Calculated properties

Compound & Space group & Method & Remark & Result \\
\hline
SrPtP & P213 & r2SCAN & - & Fermi-level density of states 0.23 per eV per atom \\
Tl3Hg2USe6 & C2/m & r2SCAN+rVV10 & - & nearest-neighbour Hg–Se distance 2.53 angstrom; nearest-neighbour U–Se distance 2.68 angstrom; nearest-neighbour Tl–Se distance 3.10 angstrom \\
AgMnSc$_{2}$ & P4/mmm & r2SCAN & - & nearest-neighbour Sc–Mn distance 2.92 angstrom; nearest-neighbour Sc–Ag distance 2.97 angstrom \\
PbCs$_{2}$PoSe & P2$_{1}$/m & r2SCAN+rVV10 & - & lead electric field gradient (V$_{zz}$) -30.6 ×10²¹ V/m²; asymmetry parameter η of the Pb EFG tensor 0.01; polonium electric field gradient (V$_{zz}$) -60.9 ×10²¹ V/m²; asymmetry parameter η of the Po EFG tensor 0.40; selenium electric field gradient (V$_{zz}$) 23.5 ×10²¹ V/m²; asymmetry parameter η of the Se EFG tensor 0.11 \\
In$_{3}$Rh$_{2}$Ni & P$\bar{3}$m1 & r2SCAN & - & shear elastic modulus 41.6 GPa; Young modulus 115 GPa; Poisson ratio 0.38; theoretical density 10.5 g cm⁻³; bulk modulus under hydrostatic loading 158 GPa; universal anisotropy 3.7 \\
RuNi$_{2}$Cr & Pmmn & r2SCAN & - & E$_{f}$ 0.05 eV/atom \\
SnAgYS$_{4}$ & Imma & r2SCAN & - & S 3p orbital occupancy per atom 4.7; S 3p-band center vs. VBM (occupied states) -2.41 eV \\
InPt$_{3}$Mg$_{2}$Ca$_{3}$ & Amm2 & r2SCAN & - & σ$_{abs}$/V for a small spherical nanoparticle in water at λ = 400–700 nm 27 μm²/μm³; σ$_{abs}$/V for a small spherical nanoparticle in water at λ = 700–1350 nm 5.6 μm²/μm³ \\
Tl2Cu(SeO4)2·6H2O & P21/c & r2SCAN+U & - & nearest-neighbour H–O distance 0.98 angstrom; nearest-neighbour Se–O distance 1.64 angstrom; nearest-neighbour Cu–O distance 1.95 angstrom; nearest-neighbour Tl–O distance 2.85 angstrom \\
Ba2BiPaO6 & Fm-3m & r2SCAN & - & nearest-neighbour Pa–O distance 2.16 angstrom; nearest-neighbour Bi–O distance 2.31 angstrom; nearest-neighbour Ba–O distance 3.16 angstrom \\
Pu$_{4}$CeO$_{10}$ & I4/mmm & r2SCAN+U & - & mean Bader effective charge Q$_{B}$ of Ce 2.42 e; mean Bader effective charge Q$_{B}$ of Pu 2.52 e; mean Bader effective charge Q$_{B}$ of O -1.25 e \\
CrNiB3 & Cmcm & r2SCAN & - & highest spin moment in any atom-centred sphere 1.75 Bohr magnetons \\
WMo3Te2Se2S4 & P3m1 & HSE06 & - & computed band-gap energy 0.00 eV \\
CsBiIn2Br6 & R3 & r2SCAN+rVV10 & - & V/N 39.8 Å3/atom \\
Ga$_{2}$AuCuY & P4/nmm & r2SCAN & - & unscreened intraband plasma energy 5.92 eV; minimum unscreened plasma energy over polarizations 5.47 eV; lowest bulk plasmon energy 13.19 eV; localized surface plasmon resonance quality factor −ε$_{1}$/ε$_{2}$ at 633 nm 0.72; absorptance averaged over the solar spectrum in the opaque limit 35 %; luminous transmittance of a 10 nm thick film 33 % \\
Bi$_{3}$Au & P2$_{1}$/m & r2SCAN+rVV10 & metallic, and in good metals electrons carry most of the heat & B/G 3.80; longitudinal wave speed c$_{L}$ 2.42 km s⁻¹; transverse sound velocity 1.07 km s⁻¹; mean sound speed 1.20 km s⁻¹; Debye temperature 117 K; glass limit of κ$_{lat}$ 0.27 W m⁻¹ K⁻¹ \\